formula & system & method & remark & result \\
\hline
Pca21-phase ZrO₂ in which Ce fills adjacent cation planes normal to b in turn, on 12.5% of the cation sites & uniform P → −P switching, O through the cation planes via Pbcm, unstressed Zr₂₈Ce₄O₆₄ cell & r2SCAN+rVV10 & not checked against measurements & energy barrier to polarisation reversal, ΔE_b 129.5 meV per formula unit; energy difference between the reversed and initial states at fixed dopant positions -0.2 meV per formula unit; P_s = ΔP/2 along the c axis 72.0 μC/cm2 \\
polar orthorhombic (Pca21) HfO2 with N on 3.12% of the anion sites and compensating vacancies on 1.56% of the O sites & stress-free, Hf32O61N2 cell, uniform polarization reversal with oxygen crossing the cation planes, through Pbcm & r2SCAN & not checked against measurements & energy barrier to polarisation reversal, ΔE_b 191.1 meV per formula unit; energy difference between the reversed and initial states at fixed dopant positions 21.5 meV per formula unit; P_s = ΔP/2 along the c axis 68.6 μC/cm2 \\
w-GaN:Nd with Nd at 4.17% of cation sites & zero stress, one Ga₄₆Nd₂N₄₈ SQS supercell, best unconstrained minimum-energy path found for switching 48 f.u. & r2SCAN & not checked against measurements & energy barrier to polarisation reversal, ΔE_b 103.7 meV per formula unit \\
w-Ga₀.₇₅Sc₀.₂₅N:B with B at 2.08% of cation sites & zero stress, one Ga₃₅Sc₁₂BN₄₈ SQS supercell, best unconstrained minimum-energy path found for switching 48 f.u. & r2SCAN & not checked against measurements & energy barrier to polarisation reversal, ΔE_b 81.0 meV per formula unit \\
polar orthorhombic (Pca21) ZrO₂ with Sc on 6.25% of the cation sites and compensating vacancies on 1.56% of the O sites & (001) layer under equibiaxial strain of -3%, one Zr₃₀Sc₂O₆₃ special quasi-random cell, domain-wall-free switching through Pbcm with oxygen displaced across the cation layers & PBEsol & not checked against measurements & energy barrier to polarisation reversal, ΔE_b 98.5 meV per formula unit; energy difference between the reversed and initial states at fixed dopant positions 1.4 meV per formula unit; P_s = ΔP/2 along the c axis 64.8 μC/cm2 \\
polar o-ZrO₂ co-doped on the cation sublattice with Gd (3.12%) and Ta (3.12%) & zero stress, one Zr₃₀GdTaO₆₄ SQS supercell, best unconstrained minimum-energy path found for switching 32 f.u. & HSE06 on r2SCAN+rVV10 geometries & not checked against measurements & energy barrier to polarisation reversal, ΔE_b 32.8 meV per formula unit \\
Pca2_1 ZrO₂:Mo with 12.5% Mo and 6.25% charge-compensating vacancies, both on the cation sublattice & no applied stress, one quasirandom Zr₂₆Mo₄O₆₄ supercell, single-domain homogeneous reversal by way of the T phase (P4_2/nmc) & HSE06 on r2SCAN+rVV10 geometries & not checked against measurements; the tetragonal structure is distorted & energy barrier to polarisation reversal, ΔE_b 96.2 meV per formula unit \\
polar orthorhombic (Pca21) Hf₀.₅Zr₀.₅O₂ with Mg on 3.12% of the cation sites and compensating vacancies on 1.56% of the O sites & (111) film, 0% biaxial strain, one Zr₁₆Hf₁₅MgO₆₃ SQS, lowest-barrier unconstrained switching path found, 32 f.u. & HSE06 on r2SCAN+rVV10 geometries & not checked against measurements; its saddle is one of uniform reversal & energy barrier to polarisation reversal, ΔE_b 44.3 meV per formula unit \\